compound	symmetry	system	theory	result
orthorhombic BeN2Si	Pna2_1	(110) surface, BeN termination above BeN and SiN	r2SCAN	offset of occupied surface levels above the VB edge 1.59 eV; E_CBM − E_SS (lowest unoccupied surface state) 2.34 eV; direction-averaged surface stress (tensile positive) -2.1 N/m
orthorhombic calcium yttrium gallium telluride Ca2YGaTe5	Cmc2_1	(100) surface, Ca2YGaTe5 termination above Ca2YGaTe5	r2SCAN+rVV10	offset of occupied surface levels above the VB edge 0.28 eV; direction-averaged surface stress (tensile positive) 0.1 N/m
monoclinic CrFO4S	C2/c	(001) surface, half a plane of Cr termination above O	r2SCAN+U	offset of occupied surface levels above the VB edge 0.36 eV; direction-averaged surface stress (tensile positive) 0.1 N/m
rhombohedral lanthanum iridium oxide La6IrO12	R-3	(10-11) surface, O termination above LaO	r2SCAN	offset of occupied surface levels above the VB edge 0.22 eV; E_CBM − E_SS (lowest unoccupied surface state) 0.10 eV; direction-averaged surface stress (tensile positive) -0.4 N/m
Cs2LiVO4	Cmc21	(110) surface, ending in Cs over O and O	r2SCAN	offset of occupied surface levels above the VB edge 0.17 eV; direction-averaged surface stress (tensile positive) 0.1 N/m
Be2PN3	Cmc21	(100) surface, ending in Be over N	r2SCAN	offset of occupied surface levels above the VB edge 0.18 eV; E_CBM − E_SS (lowest unoccupied surface state) 0.15 eV; direction-averaged surface stress (tensile positive) -0.6 N/m
Ba3Cr2MoO9	P63/mmc	(10-12) surface, ending in half a plane of Ba over BaO2	r2SCAN+U	offset of occupied surface levels above the VB edge 0.25 eV; E_CBM − E_SS (lowest unoccupied surface state) 0.17 eV; direction-averaged surface stress (tensile positive) 0.3 N/m
MnSc2O4	Fd-3m	(111) surface, ending in half a plane of Sc over Mn	r2SCAN+U	offset of occupied surface levels above the VB edge 0.49 eV; E_CBM − E_SS (lowest unoccupied surface state) 1.74 eV; direction-averaged surface stress (tensile positive) -1.9 N/m
triclinic B9Rb4S9	P-1	(001) surface, Rb termination above S	r2SCAN	offset of occupied surface levels above the VB edge 0.12 eV; direction-averaged surface stress (tensile positive) -0.1 N/m
double perovskite Ba2LuO6Sb	-	(111) surface, half a plane of Lu termination above BaO3	r2SCAN	offset of occupied surface levels above the VB edge 0.30 eV; E_CBM − E_SS (lowest unoccupied surface state) 2.46 eV; direction-averaged surface stress (tensile positive) -0.2 N/m
rhombohedral strontium nickel oxide Sr3Ni2O6	R-3c	(11-20) surface, 2 Sr termination above 2 O	r2SCAN+U	offset of occupied surface levels above the VB edge 0.37 eV; direction-averaged surface stress (tensile positive) 1.8 N/m
triclinic B6InMnO18Sr6	P-1	(1-12) surface, O termination above O, 2 O, B and Sr	r2SCAN+U	offset of occupied surface levels above the VB edge 0.25 eV; E_CBM − E_SS (lowest unoccupied surface state) 0.10 eV; direction-averaged surface stress (tensile positive) -0.5 N/m
orthorhombic aluminum vanadium oxide AlVO4	C222_1	(100) surface, Al termination above 2 O	r2SCAN	offset of occupied surface levels above the VB edge 0.37 eV; E_CBM − E_SS (lowest unoccupied surface state) 0.63 eV; direction-averaged surface stress (tensile positive) 0.4 N/m
orthorhombic calcium aluminum antimonide Ca3AlSb3	Pnma	(101) surface, half a plane of Ca2Sb2 termination above Ca	r2SCAN+rVV10	offset of occupied surface levels above the VB edge 0.11 eV; direction-averaged surface stress (tensile positive) 0.2 N/m
rhombohedral yttrium scandium oxide YScO3	R-3	(01-12) surface, O termination above O and Y	r2SCAN	offset of occupied surface levels above the VB edge 0.36 eV; E_CBM − E_SS (lowest unoccupied surface state) 0.54 eV; direction-averaged surface stress (tensile positive) 0.2 N/m
monoclinic yttrium ruthenium oxide Y5Ru2O12	C2/m	(11-2) surface, O termination above RuO4	r2SCAN	offset of occupied surface levels above the VB edge 0.48 eV; direction-averaged surface stress (tensile positive) 2.0 N/m